DFT results

A top Mg atom (originally bonded to 5 F) carrying 1 PEt3 on MgF2(110) (1.58 nm² cell) was studied in r2SCAN+rVV10, where its Bader partial charge on the magnesium atom equals 1.77 e, its sum of the Bader charges of the ligands equals 0.08 e, its outward relaxation of the Mg atom equals 0.14 angstrom, its shortest Mg–surface bond length equals 2.00 angstrom and its number of unbroken bonds between the Mg atom and the surface equals 5.

Within DFT-r2SCAN, an interstitial Mg atom (Mg_i) in cubic ordered Ga0.875Al0.125As [F-43m, #216] (an ordered alloy) is found to have a magnesium Bader net charge at a total defect charge of +2 of 1.64 e.